Computed values

DFT-HSE06 run on interstitial O near the interface of amorphous Al2O3 on amorphous InGaZnO4, 1.5 Å into the amorphous InGaZnO4 from interface 2, bonded to 1 Al + 1 O at charge 0, bonded to 1 Al + 2 In at charge -2 (remark: one site in one model; a metastable level; the glass itself may hold the carrier; not converged with the cell's size; this method missed its lab check) finished: transition level above valence band of amorphous InGaZnO4 (0/-1) = 1.67 eV, transition level below conduction band of amorphous InGaZnO4 (0/-1) = 0.95 eV, transition level above valence band of amorphous Al2O3 (0/-1) = 1.55 eV, transition level below conduction band of amorphous Al2O3 (0/-1) = 3.88 eV